DFT results

Task: estimate the TASK on r2SCAN+rVV10 geometries result for 2H-MoTe₂ (space group P63/mmc) with Zr replacing 4.17% of the Mo atoms (5.4×10²⁰ cm⁻³) (3D bulk layered phase, charge-neutral ordered dopants, undoped r2SCAN+rVV10 cell, mm2 dopant site, no spin-orbit) (remark: not checked against measurements; another form is close in energy, and other methods may prefer it).
Answer: shift of the lowest majority-spin component of the split CBM relative to the undoped CBM -0.386 eV, lowest majority-spin CBM sublevel spectral weight 7 %, ΔE on doping (2nd-lowest sublevel of the split CB edge, majority spin) -0.050 eV, spectral weight of the second-lowest level into which the conduction band edge splits, majority spin 21 %, majority-spin doping-induced shift of the third-lowest split conduction band edge level 0.015 eV and majority-spin weight of the third-lowest level split from the CBM 51 %

Q: What does r²SCAN give for hexagonal wurtzite-phase CdSe, space group P6₃mc (No. 186), with Ga on 6.25% of the Cd sites (1.1×10^21 cm^-3) (regular array of uncharged dopant atoms, r2SCAN+rVV10-optimized cell of the undoped host, spin-orbit effects omitted) (remark: not checked against measurements)?
A: The ΔE of the lowest split CBM level (doped minus undoped) is -0.288 eV, the spectral weight of the lowest sublevel of the split CBM is 84 %, the shift with doping of the next-to-lowest level of the split conduction band minimum (CBM) is 0.812 eV and the spectral weight carried by the second-lowest level arising from the conduction-band-edge splitting is 14 %.

Q: What does r2SCAN on r2SCAN+rVV10 geometries give for 2H-MoTe2 (P63/mmc) with V on 4.17% of the Mo sites (5.4×10²⁰ cm⁻³) (bulk layered crystal, periodic array of neutral dopants, at the undoped r2SCAN+rVV10 lattice, no spin-orbit coupling) (remark: not checked against measurements)?
A: The ΔE of the lowest split CBM level (doped minus undoped) is 0.019 eV, the spectral weight of the lowest sublevel of the split CBM is 90 %, the shift with doping of the next-to-lowest level of the split conduction band minimum (CBM) is 0.091 eV and the spectral weight carried by the second-lowest level arising from the conduction-band-edge splitting is 9 %.

Q: What does r2SCAN on r2SCAN+rVV10 geometries give for 2H-MoS2 (P63/mmc) with Re on 4.17% of the Mo sites (7.7×10²⁰ cm⁻³) (bulk layered crystal, periodic array of neutral dopants, at the undoped r2SCAN+rVV10 lattice, no spin-orbit coupling) (remark: not checked against measurements)?
A: The ΔE of the lowest split CBM level (doped minus undoped) is -0.067 eV, the spectral weight of the lowest sublevel of the split CBM is 57 %, the shift with doping of the next-to-lowest level of the split conduction band minimum (CBM) is -0.009 eV and the spectral weight carried by the second-lowest level arising from the conduction-band-edge splitting is 38 %.

Q: What does r²SCAN give for cubic BN (F-43m) doped with S on 6.25% of the N sites (5.3×10²¹ cm⁻³) (periodic dopants in charge state q = 0, undoped lattice parameters from r2SCAN, w/o SOC) (remark: not checked against measurements)?
A: The ΔE of the lowest split CBM level (doped minus undoped) is -0.557 eV, the spectral weight of the lowest sublevel of the split CBM is 32 %, the shift with doping of the next-to-lowest level of the split conduction band minimum (CBM) is -0.350 eV and the spectral weight carried by the second-lowest level arising from the conduction-band-edge splitting is 66 %.

Task: estimate the HSE06 on r2SCAN geometries result for GaP (F-43m) with Ge on 6.25% of the Ga sites (1.5×10²¹ cm⁻³) (periodic array of neutral dopants, at the undoped r2SCAN lattice, no spin-orbit coupling) (remark: not checked against measurements; its carriers are neither clearly free nor bound; the conduction band edge is ill-defined).
Answer: shift of the lowest majority-spin component of the split CBM relative to the undoped CBM -0.313 eV, lowest majority-spin CBM sublevel spectral weight 65 %, ΔE on doping (2nd-lowest sublevel of the split CB edge, majority spin) 0.038 eV and spectral weight of the second-lowest level into which the conduction band edge splits, majority spin 30 %